Simulation summary

crystal, space group, case, functional, remark, result
ordered In0.5Ga0.5Sb0.5P0.5, "Cm, monoclinic", -, DFT-r2SCAN, -, mean separation ⟨d⟩ between phosphorus and its 4 closest neighbors 2.493 angstrom; mean separation ⟨d⟩ between antimony and its 4 closest neighbors 2.722 angstrom
ordered Ga0.5Al0.5P, "C2/m, monoclinic", at 1 GPa, DFT-r2SCAN, doubtful, static εr 11.4